- single Pt atom on free-standing ML h-BN with an N-rich 5-7 tilt grain boundary (N-N bonds, misorientation 21.8°), initial adsorption site, atom arriving from below: r²SCAN+rVV10 (remark: this method missed its lab check) z − z$_{mid}$, with z$_{mid}$ the mid-plane of the sheet -2.00 Å
- one Ga atom on free-standing monolayer h-BN with a Stone-Wales defect, where it lands from above: r²SCAN+rVV10 (remark: this method missed its lab check; the atom heals the defect) z − z$_{mid}$, with z$_{mid}$ the mid-plane of the sheet 2.30 Å